Calculated properties

Compound & Space group & System & Method & Result \\
\hline
Sn$_3$PbSi & R3m & using the Sn$_3$GeSi cell parameters & LDA & density of states within about 0.2 eV of the Fermi level 0.115 states/eV per atom \\
HfRhBi & F-43m & - & DD-PBE0 & calculated band gap 0.45 eV \\
Pd$_7$Cu & Fm$\bar{3}$m & - & PET-OMat-S (machine-learned potential) & lowest optical phonon at the zone centre (negative if imaginary) 81.00 cm⁻¹ \\
MgCd3Hg2S6 & P3m1 & +1.6% uniaxial strain along [11-20] & B3LYP & lowest optical phonon at the zone centre (negative if imaginary) 23.68 cm⁻¹ \\